## W2B7 (space group P321)
r²SCAN results
magnetization M: 0.00 μ_B/atom

## CaLaNSe (space group R3m)
r²SCAN results
volume: 22.0 Å3/atom

## Ca2CdWO6 (space group P21/c)
r²SCAN results
r2SCAN-calculated ε_inf: 4.47

## CaSiH6 (space group R-3m)
r²SCAN+rVV10 results
magnetization M: 0.00 μ_B/atom